Simulation summary

Mg3MnN3 (magnesium manganese nitride) (space group Cmcm, #63), point defect O_N (6-fold site), 1 in 12 by r²SCAN -> M_tot per cell 1 Bohr magnetons, highest spin magnetic moment among all atomic sites 2.530 Bohr magnetons
intermetallic MnGa6 (space group Cmcm, #63), point defect V_Mn×, 28-atom cell by GGA-PBEsol (remark: doubtful) -> M_tot per cell 0.378 Bohr magnetons, highest spin magnetic moment among all atomic sites 0.263 Bohr magnetons
CsTlBr2 (cesium thallium bromide) (space group R-3m, #166), point defect S_Br, 1 in 14 by SCAN+rVV10 -> M_tot per cell 0.995 Bohr magnetons, highest spin magnetic moment among all atomic sites 0.358 Bohr magnetons
Y2LuAlO6 (space group R-3), neutral H interstitial, 30-atom cell by r²SCAN -> M_tot per cell 1 Bohr magnetons, highest spin magnetic moment among all atomic sites 0.151 Bohr magnetons